We ran r2SCAN+rVV10 on the BaLa3Se4(0001) surface [P6_3/mmc] and found that its E_surf is 0.9 J/m2.
We ran r2SCAN on Gd15AcBi16O48 [R3] and found that its bulk elastic modulus is 72 GPa.
We ran HSE06 on Ba15Zr4Ti12SnO48 [Cm] (spin-unpolarized) and found that its ρ is 6.03 g cm⁻³.
We ran r2SCAN+rVV10 on CdGaSnSb3 [Imm2] and found that its cell volume per atom is 32 A^3/atom.
We ran r2SCAN on SrTcO3 [Pnma] and found that its cell volume per atom is 12 A^3/atom.
We ran r2SCAN on the ScMoN2(10-14) surface [R-3m] and found that its E_surf is 1.0 J/m2.
We ran r2SCAN on the LaFeGe3(111) surface [I4mm] and found that its E_surf is 1.1 J/m2.
When Ta2NbTe6 [P-31m] is calculated with vdW-DF3-opt2, the ρ is 8.49 g cm⁻³, the energy relative to competing phases is 50 meV/atom and the DOS at the Fermi level is 0.69 per eV per atom.